{"formula": "tetragonal AgHgCdInS4", "sg": "I-4", "xc": "r2SCAN+rVV10", "bulk modulus B_0 [GPa]": 63}
{"formula": "cubic CuBe", "sg": "Pm-3m", "xc": "r2SCAN+rVV10", "bulk modulus B_0 [GPa]": 159}
{"formula": "CuCo2AuO4", "sg": "R-3m", "xc": "r2SCAN+U", "bulk modulus B_0 [GPa]": 209}
{"formula": "tetragonal Pt2AlSi3", "sg": "P-4m2", "xc": "r2SCAN", "bulk modulus B_0 [GPa]": 167}
{"formula": "tetragonal LiAgHg2CdTe4", "sg": "P-42m", "xc": "r2SCAN+rVV10", "bulk modulus B_0 [GPa]": 43}
{"formula": "orthorhombic CrMoO4", "sg": "Cmmm", "xc": "r2SCAN", "bulk modulus B_0 [GPa]": 247}
{"formula": "rhombohedral Ba2Pb2ZrO6", "sg": "R-3", "xc": "r2SCAN", "bulk modulus B_0 [GPa]": 22}
{"formula": "monoclinic Cs2SrSiS4", "sg": "P2_1/c", "xc": "r2SCAN", "bulk modulus B_0 [GPa]": 23}